compound	symmetry	case	method	remark	result
CaOBr	No. 12	2D sheet, 3L	r2SCAN	doubtful	hole eff. mass (directional harmonic avg.) 4.405 m₀
Th2PAsO	P2/m	-	TASK	doubtful: the gap is so narrow that the bands may be inverted	hole eff. mass (directional harmonic avg.) 0.486 m₀
CuAg₃Cd₂I₈	No. 5	-	PBEsol	doubtful: two programs disagree under PBEsol	hole eff. mass (directional harmonic avg.) 0.636 m₀
Al₂In₂PAsSb₂	No. 38	-	r2SCAN	-	hole eff. mass (directional harmonic avg.) 0.148 m₀; G_H 31.77 GPa; E_VRH 80.82 GPa; ΔH_mix relative to Al₄PAsSb₂ (Amm2) and In₄PAsSb₂ (Amm2) 10.06 meV/atom; Poisson's ratio from the Hill-averaged bulk and shear moduli 0.272; theoretical Vickers hardness (H_v, empirical model) 4.797 GPa
Li₆P₂Te₇Se	No. 6	-	PBEsol	doubtful	hole eff. mass (directional harmonic avg.) 1.264 m₀
AgAu₃Al₄S₂Te₆	No. 1	-	r2SCAN	-	hole eff. mass (directional harmonic avg.) 0.386 m₀
Al₂S₂Se	No. 109	-	r2SCAN	-	hole eff. mass (directional harmonic avg.) 1.915 m₀; G_H 22.82 GPa; E_VRH 55.62 GPa; c11 80.32 GPa; c12 11.16 GPa; c13 15.06 GPa
La4H3FCl8	Imm2	-	PBEsol+D3(BJ)	doubtful	hole eff. mass (directional harmonic avg.) 4.059 m₀
Sb₆SeTe₈	No. 12	2D sheet, 1-layer-thick film	r2SCAN+D3(BJ)	-	hole eff. mass (directional harmonic avg.) 0.233 m₀
Mg2Ga2S5	P-3m1	sheet, 1 layer	r2SCAN+D3(BJ)	-	hole eff. mass (directional harmonic avg.) 0.601 m₀
Ca3SeC3	P-6m2	-	WC	-	hole eff. mass (directional harmonic avg.) 0.634 m₀
Sn₃TeO₄Br₂	No. 38	-	HSE06	-	hole eff. mass (directional harmonic avg.) 0.691 m₀
NaLi2Ca6N3Se3	C2/m	-	r2SCAN	-	hole eff. mass (directional harmonic avg.) 0.471 m₀; ΔH_mix relative to LiCa₂NSe (P4/mmm) and NaCa₂NSe (P4/mmm) -2.039 meV/atom
CsKTi₂O₁₂I₂	No. 5	-	r2SCAN	doubtful	hole eff. mass (directional harmonic avg.) 3.625 m₀
Cs3La3Te5S	Cm	-	r2SCAN	-	hole eff. mass (directional harmonic avg.) 0.606 m₀; ΔH_mix relative to CsLaS₂ (R-3m) and CsLaTe₂ (R-3m) 12.82 meV/atom
Zr₄N₄At₃I	No. 42	-	r2SCAN+D3(BJ)	doubtful	hole eff. mass (directional harmonic avg.) 0.339 m₀